Task: estimate the LAK ΔSCF on r2SCAN geometries result for the metal atom (of those within 4 Å) whose 1s level changes most at an O vacancy (charge +2) in amorphous In-Ga-O with In:Ga = 2:1 (remark: not checked against measurements; a learned potential made the glass; some sites include a lasting rearrangement of the glass).
Answer: scatter (1σ) of the core-level In 3d binding-energy shift (over 21 sites where that is In) 0.35 eV